r²SCAN+rVV10 gives C12H12CuN2O6S (C2/c) a volume magnetization μ0M of 0.036 T.
r2SCAN gives EuHgSn (P6_3mc) a volume magnetization μ0M of 0.99 T and a P(EF) of 65 %.
r²SCAN+rVV10 gives Tl2AgCrS4 (C2/c) a volume magnetization μ0M of 0.059 T and a P(EF) of 100 %.
r2SCAN gives La2Co2Br (P-6m2) a volume magnetization μ0M of 0.24 T and a P(EF) of -43 %.
r2SCAN predicts that TlCuIO6 (P312) has a volume magnetization μ0M of 0.12 T and a P(EF) of -86 %.
r2SCAN predicts that EuI2·2H2O (C2/c) has a volume magnetization μ0M of 0.51 T.
r2SCAN gives Mn2Au3Zn (Cmmm) a volume magnetization μ0M of 0.54 T and a P(EF) of -12 %.
r2SCAN predicts that Ni4Pt5 (I4/mmm) has a volume magnetization μ0M of 0.46 T and a P(EF) of -40 %.
r2SCAN predicts that Ba6Ir2In (Immm) has a volume magnetization μ0M of 0.025 T and a P(EF) of 7 %.
r²SCAN+U predicts that CsTl2PuBr6 (P21/c) has a volume magnetization μ0M of 0.14 T.
r2SCAN predicts that Bi5Ga2O12 (C2/m) has a volume magnetization μ0M of 0.044 T and a P(EF) of -70 %.
r²SCAN+rVV10 predicts that KAmS2 (R-3m) has a volume magnetization μ0M of 0.66 T and a P(EF) of 100 %.
r2SCAN gives Mg2MnReN4 (I-42m) a volume magnetization μ0M of 0.46 T and a P(EF) of -99 %.
r2SCAN predicts that Cr2Pt9Ga (P4/mmm) has a volume magnetization μ0M of 0.39 T and a P(EF) of 40 %.
r²SCAN+U+rVV10 predicts that K3MnIn3Br8 (R-3m) has a volume magnetization μ0M of 0.11 T.
r²SCAN+U gives LaGd3Cr4O12 (Pm) a volume magnetization μ0M of 0.36 T.
r2SCAN predicts that CaNi2Cu (R3m) has a volume magnetization μ0M of 0.099 T and a P(EF) of -15 %.
r2SCAN gives ScNb3Fe8 (R3m) a volume magnetization μ0M of 1.13 T and a P(EF) of 28 %.
r2SCAN gives Sr3Ag (Cmcm) a volume magnetization μ0M of 0.009 T and a P(EF) of 4 %.
r²SCAN+rVV10 predicts that C18H14CuN8 (P-1) has a volume magnetization μ0M of 0.027 T.
r²SCAN+U gives MgMn6(PO4)6 (P1) a volume magnetization μ0M of 0.64 T.
r2SCAN gives Na2CeBiS4 (P2/m) a volume magnetization μ0M of 0.060 T.
r2SCAN predicts that MnAu5 (P4/mmm) has a volume magnetization μ0M of 0.48 T and a P(EF) of -10 %.
r2SCAN predicts that BaY3Ru (P6_3/mmc) has a volume magnetization μ0M of 0.040 T and a P(EF) of 21 %.